Formula  Space group  Case  Functional  Remark  Length of the shortest gallium-arsenic bond at the Ga core [Å]  Maximum Ga–As bond length at the Ga core [Å]  Smallest Ga-Ga bond distance at the Ga core [Å]  d_max(Ga–Ga) at the Ga core [Å]
cubic GaAs  No. 216  vacancy Frank partial, Burgers vector 1/3⟨111⟩, line along ⟨110⟩, fault plane (111), core structure: 5/7 ring, with every atom fourfold, dipole array with cores 17 Å apart  r²SCAN  not checked against measurements; the cell has little or no gap, so it may not be converged  2.37  2.69  2.53  2.57